{"compound": "amorphous In-Ga-Zn oxide (In:Ga:Zn = 3:1:1)", "system": "O atom (bonded to 3 In at 2.09 to 2.15 Å), defect-free, quenched sample 5", "method": "r2SCAN", "remark": "such values missed their lab check; a learned potential made the glass", "quadrupole coupling C_Q of ¹⁷O [MHz]": 4.72, "field-gradient asymmetry η": 0.63}